Calculated properties

iron diboride in Pnma, No. 62 by GGA-PBEsol -> shear modulus 249 GPa, Young's modulus 598 GPa
FeZr₆Te₂ in P6̄2m, No. 189 by r²SCAN -> shear modulus 60 GPa, Young's modulus 153 GPa
Zn₂CuGd in Pnma, No. 62 by r2SCAN+rVV10 -> shear modulus 30 GPa, Young's modulus 82 GPa
FePrSi in P4/nmm, No. 129 by r²SCAN -> shear modulus 36 GPa, Young's modulus 94 GPa
CuOsTi in P6₃/mmc, No. 194 by r²SCAN -> shear modulus 108 GPa, Young's modulus 281 GPa
Cs3MgF5 in I4/mcm by r²SCAN -> shear modulus 12 GPa, Young's modulus 32 GPa
ZnCu₂SiO₄ in Pc, No. 7 by r²SCAN -> shear modulus 27 GPa, Young's modulus 75 GPa
Ni₃Sb in Pm3̄m, No. 221 by r²SCAN -> shear modulus 71 GPa, Young's modulus 190 GPa
GaNbCo₂ in Fm3̄m, No. 225 by r²SCAN -> shear modulus 100 GPa, Young's modulus 257 GPa
RhHf in Pm3̄m, No. 221 by GGA-PBEsol -> shear modulus 27 GPa, Young's modulus 76 GPa
CsCl-type CuY by r2SCAN+rVV10 -> shear modulus 39 GPa, Young's modulus 100 GPa
TaCu₃Se₂S₂ in Cmm2, No. 35 by r²SCAN -> shear modulus 26 GPa, Young's modulus 64 GPa
Zn₅Fe₄ in I4/mmm, No. 139 by r²SCAN -> shear modulus 50 GPa, Young's modulus 132 GPa
In₂Au₂SrNa in Pmn2₁, No. 31 by r²SCAN -> shear modulus 18 GPa, Young's modulus 49 GPa
BaAu2O4 in I41/a by r2SCAN+U -> shear modulus 34 GPa, Young's modulus 92 GPa
RuLiP in P4/nmm, No. 129 by r²SCAN -> shear modulus 49 GPa, Young's modulus 124 GPa